Q: What does PBE give for MoGeO$_{4}$ (Cmmm) (remark: not the ground state)?
A: The total magnetic moment per atom is 0.19 μ_B/atom.

Task: estimate the r2SCAN result for the (110) surface of VNiSi (F-43m) (3.9 Å film).
Answer: total magnetic moment per atom 0.33 μ_B/atom

Q: What does r2SCAN give for Fe$_{2}$Pt$_{2}$NiPd (P1)?
A: The total magnetic moment per atom is 1.38 μ_B/atom.

Q: What does PBEsol give for a (11-20) slab of NiAs-type chromium antimonide (P6$_{3}$/mmc) (d$_{slab}$ = 4.0 Å)?
A: The total magnetic moment per atom is 1.50 μ_B/atom.

Task: estimate the r2SCAN result for a (100) film of ordered W$_{0.5}$Mo$_{0.5}$Si$_{2}$ (~9 Å slab cut parallel to {110} of the tetragonal parent structure, with V occupying the outermost Mo sites).
Answer: total magnetic moment per atom 0.19 μ_B/atom

Task: estimate the LDA result for Ba₂LaRuO₆ (R3̄, no. 148).
Answer: total magnetic moment per atom 0.29 μ_B/atom

Q: What does PBEsol give for IrCo$_{6}$ (C2/m)?
A: The total magnetic moment per atom is 1.35 μ_B/atom.

Q: What does LDA give for a (11-20) slab of TiClF (P6$_{3}$/mmc) (d$_{slab}$ = 8.1 Å)?
A: The total magnetic moment per atom is 0.33 μ_B/atom.

Task: estimate the LDA result for FeSe (P63/mmc).
Answer: total magnetic moment per atom 0.86 μ_B/atom

Q: What does PBE give for BaSrCoNiO$_{5}$ (Pmmm)?
A: The total magnetic moment per atom is 0.48 μ_B/atom.

Task: estimate the PBEsol result for Mg$_{2}$Pt$_{2}$TiMnO$_{8}$ (C2/m).
Answer: total magnetic moment per atom 0.30 μ_B/atom

Task: estimate the PBEsol result for AgPdMn$_{2}$As$_{2}$ (P-4m2) (remark: not the ground state).
Answer: total magnetic moment per atom 1.33 μ_B/atom

Task: estimate the PBEsol result for MnCoFe$_{5}$Ni (P4/mmm).
Answer: total magnetic moment per atom 1.89 μ_B/atom

Q: What does PBEsol give for Mn$_{3}$Sn (P6$_{3}$/mmc)?
A: The total magnetic moment per atom is 1.25 μ_B/atom.

Task: estimate the WC result for CoCu (P2/m).
Answer: total magnetic moment per atom 0.78 μ_B/atom

Task: estimate the PBEsol result for a (010) slab of iron(III) niobate (Cmmm) (d$_{slab}$ = 10.1 Å) (remark: not the ground state).
Answer: total magnetic moment per atom 0.79 μ_B/atom

Task: estimate the LDA result for a (010) slab of Fe$_{5}$Ni (Cmmm) (d$_{slab}$ = 18.1 Å).
Answer: total magnetic moment per atom 2.19 μ_B/atom

Task: estimate the PBE result for a (11-20) slab of CrNiTe$_{2}$ (P-3m1) (d$_{slab}$ = 6.0 Å) (remark: doubtful).
Answer: total magnetic moment per atom 0.65 μ_B/atom

Q: What does WC give for a (0001) slab of hcp gadolinium (d$_{slab}$ = 8.7 Å)?
A: The total magnetic moment per atom is 7.83 μ_B/atom.

Task: estimate the rev-vdW-DF2 result for a sheet of scacchite (MnCl2) (R-3m) (2 layers) (remark: not the ground state).
Answer: total magnetic moment per atom 1.67 μ_B/atom

Task: estimate the PBE result for a (001) slab of α-Sr$_{2}$VO$_{4}$ (d$_{slab}$ = 12.6 Å).
Answer: total magnetic moment per atom 0.11 μ_B/atom

Task: estimate the PBE0 result for thortveitite-type Mn2P2O7 (C2/m) (remark: not the ground state).
Answer: total magnetic moment per atom 0.91 μ_B/atom

Task: estimate the LDA result for chromium triiodide (P3$_{1}$12).
Answer: total magnetic moment per atom 0.75 μ_B/atom
When it is measured, the saturation moment per atom is 0.775 μB.

Task: estimate the PBE result for a (111) slab of Co$_{3}$Au (Pm-3m) (d$_{slab}$ = 6.3 Å).
Answer: total magnetic moment per atom 1.32 μ_B/atom

Task: estimate the HSE06 result for CrPS4 (C2/m).
Answer: total magnetic moment per atom 0.50 μ_B/atom

Q: What does LDA give for a (101) slab of CuAl2-type chromium diantimonide (I4/mcm) (d$_{slab}$ = 8.6 Å)?
A: The total magnetic moment per atom is 0.73 μ_B/atom.

Q: What does PBEsol give for VNbO$_{4}$ (I-4m2)?
A: The total magnetic moment per atom is 0.30 μ_B/atom.

Q: What does PBEsol give for the (110) surface of MnCoSb4 (P2/m) (8.6 Å film)?
A: The total magnetic moment per atom is 0.41 μ_B/atom.

Task: estimate the PBEsol result for a (110) slab of neodymium hexaboride (Pm-3m) (d$_{slab}$ = 8.7 Å).
Answer: total magnetic moment per atom 0.48 μ_B/atom

Q: What does LDA give for VPBr (P3m1)?
A: The total magnetic moment per atom is 0.34 μ_B/atom.

Task: estimate the PBEsol result for a (001) slab of RuCo$_{4}$ (C2/m) (d$_{slab}$ = 15.8 Å) (remark: doubtful).
Answer: total magnetic moment per atom 1.12 μ_B/atom

Task: estimate the PBE result for a (010) slab of Zr$_{2}$Ti$_{2}$VN$_{5}$ (Immm) (d$_{slab}$ = 8.8 Å) (remark: not the ground state).
Answer: total magnetic moment per atom 0.15 μ_B/atom